DFT results

Q: What does vdW-DF give for ScSbO4 (P2/c) (remark: doubtful: it includes the strain energy of another functional's geometry)?
A: The E_f is -2.27 eV atom⁻¹.

Q: What does PET-MAD-S 1.6 (machine-learned potential) give for calcium nitride hydride (Ca2NH) (P-3m1)?
A: The E_f is -0.85 eV atom⁻¹.

Task: estimate the GGA-PBEsol result for Ga3AlBAs5 (R3m).
Answer: E_f -0.15 eV atom⁻¹

Task: estimate the GGA-PBEsol result for CrRh5 (Cmmm).
Answer: E_f -0.09 eV atom⁻¹